Computed values

[r2SCAN shifted to the HSE06 gap] Ca4N2S (space group Cmcm, #63): a-axis refractive index at 589 nm = 2.70, n (E ∥ b, λ = 589 nm) = 2.52, refractive index nc at 589 nm = 2.61